Calculated properties

With RPBE on rescaled rev-vdW-DF2 geometries, we obtain for the B_Ti defect 0.4 Å beneath the Si/Ti-terminated (210) surface of TiSi (in the b < c < a setting, B leaves the lattice site during relaxation) (remark: the same calculation in rev-vdW-DF2 missed its lab check on pure metals) a substitution energy (B taken from gaseous BH3 minus 3/2 H2, Ti returned to solid Ti) of 1.59 eV and a segregation energy (from the like site 5.1 Å deep, negative if this site is favored) of -1.32 eV.
Calculations on the reaction O-H* + Hf(NMe2)4 → O-Hf(NMe2)3* + HNMe2 (first ligand exchange) on amorphous InGaZnO4 with 6.9 OH/nm² (1.16 nm² simulation cell) with rev-vdW-DF2//r²SCAN+rVV10 (remark: r2SCAN+rVV10 missed its lab check on barriers; a barrierless path may exist; a higher saddle may lie on the way; a lower path may exist; one patch of a glass that a learned potential made; the path ends above the lowest product, and the step's own rise may be far lower) yield an overall barrier (largest rise from any state to a later one, desorption included) of 0.81 eV.
With r²SCAN, we obtain for Mg on Zr's site next to Mg on Zr's site in monoclinic ZrO2 (P21/c) (charge -2, atom: Mg with 7 O at 2.03 to 2.34 Å, part of the defect) a Bader charge of Mg (ground state) of 1.71 e.
Calculations on the band of the Hf-O stretch of OH bonded to Hf (mixed with the bend of OH bonded to Hf; the 2nd highest in wavenumber of 3 such; one mode per cell) at the reacting site before the step Hf-O-H* + AlMe3 → Hf-O-AlMe2* + CH4 (earlier: HfCl4 binds at O-H and loses Cl as HCl, then H2O replaces the grafted group's Cl with OH, releasing HCl (three times)) on Q³ α-cristobalite SiO2(101) surface (4.9 SiOH nm⁻²) (slab model with a cell area of 1.6 nm²) with r²SCAN+rVV10 yield a mean length of the stretching bonds of 1.987 Å and a Cartesian force constant between the bond's two atoms (along the bond) of 17.2 eV/Å².
Calculations on HfO2:Y (Pca2₁, 12.5% cation-site substitution, 3.12% of O sites vacant for charge balance) (epitaxially strained to the (111) plane of the polar phase at +2% biaxial strain, in its own lowest-energy orientation, single Hf28Y4O62 SQS) with LDA (remark: not checked against measurements) yield an energy relative to the polar Pca21 film of 0.0 meV per formula unit.
With r²SCAN+rVV10, we obtain for a shorted metal-ferroelectric-metal structure of Pca2_1 Hf0.5Zr0.5O2(001) with Ti-terminated TiN(111) as top and bottom electrodes (8 cation planes thick, ordered alloy, rock-salt TiN strained to fit the film, abrupt single-domain model, polarization counted from cubic fluorite, with 1/2 O removed and 1/2 F added for each outermost cation at its top interface, polarized toward the top interface, at the interface that the polarization points toward) (remark: not checked against measurements; the film reconstructed here) an areal density of contacts from the film's O to the electrode's Ti of 11.4 per nm², a shortest length of contacts from the film's O to the electrode's Ti of 2.06 Å, a mean length of contacts from the film's O to the electrode's Ti of 2.15 Å, an areal density of contacts from the film's F to the electrode's Ti of 3.8 per nm², a shortest length of contacts from the film's F to the electrode's Ti of 2.11 Å and a mean length of contacts from the film's F to the electrode's Ti of 2.19 Å.
Calculations on W5Si3 (I4/mcm) (W5Si3-type structure, in tension along [001], other stresses relaxed) with r²SCAN (remark: past the first instability in r2SCAN) yield a transverse strain (perpendicular to the load and to [100], at 7.5% tensile strain) of -1.7 %, a transverse strain (perpendicular to the load and to [100], at 10% tensile strain) of -2.2 %, a transverse strain (perpendicular to the load and to [100], at 12.5% tensile strain) of -2.7 %, a transverse strain (perpendicular to the load and to [100], at 15% tensile strain) of -3.2 %, a transverse strain (perpendicular to the load and to [100], at 17.5% tensile strain) of -3.6 % and a transverse strain (perpendicular to the load and to [100], at 20% tensile strain) of -4.0 %.
With harmonic transition-state theory on optB88-vdW//rev-vdW-DF2, we obtain for the elementary step Co(CH2CHCH2)(CO)3* → Co(CH2CHCH)(CO)3* + H* over Co/Si-terminated CoSi(100) with 20.5 Co adatoms per nm² (periodic surface cell of 1.56 square nanometres) (remark: the same calculation in rev-vdW-DF2 missed its lab check on clean surfaces' barriers; DFT didn't follow the whole path; may be too fast, as any rise to the separated fragments isn't counted) a log10 of the reaction probability per collision from the gas (300 °C) of 0.0.
Calculations on interstitially incorporated H close to where the HfO2/SiO2 stack meets a strained Si0.75Ge0.25(001) layer pseudomorphic to Si (0.6 Å into the Si0.75Ge0.25 from interface 1, the upper (001) face of Si0.75Ge0.25 against SiO2, bonded to 2 Si at charge +1, bonded to 1 Si at charge -1, Fermi level at the VBM of Si0.75Ge0.25, against H2 molecules) with HISS (remark: one site in one model; not checked against measurements) yield a formation energy (charge +1) of 0.49 eV and a formation energy (charge 0) of 1.38 eV.
With RPBE//rev-vdW-DF2, we obtain for the reaction AlH2* → AlH* + H* on Al-terminated D023-ZrAl3(110) (remark: this method puts whole depositions too far uphill) a reaction energy (each species adsorbed separately) of 0.00 eV.
With r²SCAN, we obtain for Cl on O's site in amorphous In-Ga-Zn oxide (In:Ga:Zn = 1:3:2) (charge +1, as a chloride ion, with Cl bonded to Ga at 2.24 Å, Zn at 2.56 Å, Zn at 2.76 Å) (remark: a learned potential made the glass) a highest harmonic wavenumber of the defect's atoms, with the host held of 316 cm-1 and a Bader charge of that Cl of -0.65 e.
With r²SCAN, we obtain for a threefold-coordinated Ge atom with one dangling bond and three Ge neighbours, near the interface between GeO2 and Ge(001) (0.9 Å into the Ge from interface 1, total charge 0, reaction: Ge-Cl + H2O → Ge-OH + HCl) (remark: one path at one site in one model; not checked against measurements) a forward barrier of 0.95 eV.
Calculations on iron monoaluminide (Pm-3m) ([110] tensile deformation with full transverse and shear relaxation) with r²SCAN (remark: a lower, probably false magnetic state was set aside; run without spin, though a magnetic state lies lower at the highest stress) yield a stiffness of the softest long-wavelength acoustic wave (at 5% tensile strain) of 56.1 GPa.
Calculations on the elementary step HCOOH* → HCOO* + H* on EtCp-covered Ir(111) (1.9 EtCp nm⁻²) (periodic surface cell of 1.61 square nanometres) with optB88-vdW//rev-vdW-DF2 (remark: the same calculation in rev-vdW-DF2 missed its lab check on clean surfaces' barriers; any barrier to entering the layer is left out) yield an energy of the transition state relative to the gas-phase reactant of -0.48 eV.
Calculations on the (C_Si + C_i) complex in 4H-carborundum (4H polytype, charge -1, spin 1/2, on the quasi-cubic site of Si, about Cs symmetry, nucleus: C with 3 C at 1.43 to 1.54 Å, part of the defect and with the most spin) with HSE06 yield a principal ¹³C hyperfine value (smallest in size) of 26.8 MHz, a principal ¹³C hyperfine value (middle in size) of 28.1 MHz, a principal ¹³C hyperfine value (largest in size) of 208 MHz and a core-polarization part of the isotropic ¹³C hyperfine coupling of -71.7 MHz.
With r²SCAN+rVV10, we obtain for a Ru atom (bonded to 9 C, and to Ga of the surface) of intact adsorbed RuCp2 on pristine GaN(10-10) (1.01 nm⁻² coverage) (remark: partly dissociated, with a bond stretched by over 18%) a shortest bond length Ru-C of 2.13 Å, a longest bond length Ru-C of 2.23 Å, a bond length Ru-Ga (to the surface) of 2.53 Å and a height above the adsorbate-free surface's top heavy atom of 2.8 Å.